DFT results

compound  space group  method  remark  hole effective mass m_h* harmonically averaged over directions [m0]
rhombohedral Na6InAuS4  R-3, No. 148  PBEsol  doubtful  1.024